Calculated properties

At the mBEEF level, KY2F7 in Cmmm (remark: doubtful) shows a harmonic average of the effective mass of holes over crystal directions of 2.302 m_e.
At the HSE level, Li2SrI4 in C2/m shows a formation enthalpy of -1.65 eV/atom.
According to MS0, molybdenum diphosphide (MoP2) in C2/m has a V/N of 14.5 Å³/atom.
According to rVV10, In2SnCl2Br2 in C2/m (remark: doubtful) has a harmonic average of the effective mass of holes over crystal directions of 0.703 m_e.
According to HSE, LiIrSe2 in R-3m has a calculated band gap of 1.74 eV.
According to GGA-PBEsol, Ca2AuPd in P4/mmm has a minimum optical phonon frequency ω_min at the Γ point (imaginary modes negative) of 27.68 cm^-1, a phonon-limited basal-plane resistivity at 300 K of 11.30 uOhm cm, a c-axis ρ_e-ph at 300 K of 10.04 uOhm cm, a λ of 0.270 and an electron mean free path (EMFP) at 300 K of 13.56 nm.
At the r²SCAN level, TaSbV2O10 in Amm2 shows an electron effective mass m* of 2.08 m_e.
According to r²SCAN, Sc4Co in P-1 has an electronic density of states near the Fermi level (within about 0.4 eV) of 1.093 states/eV per atom.
According to AK13, Mg3BN3 in P4/mmm has a calculated minimum direct band gap of 1.954 eV.
According to PET-OMat-S (machine-learned potential), CuSc2CrO6 in C2/m (remark: doubtful: it relaxed to a cell whose proportions differ from the given one's by over 8%) has an incompressibility of 124 GPa.
According to PET-OMat-S (machine-learned potential), In2B3P4As in R3m has a formation enthalpy of -0.04 eV/atom.
At the MACE-MPA-0 (machine-learned potential) level, TiNbAu in P4/nmm (ε = +2.4% along [100], all other strain components zero) (remark: without LO-TO splitting) shows an ω_max(Γ) of 217 cm^-1.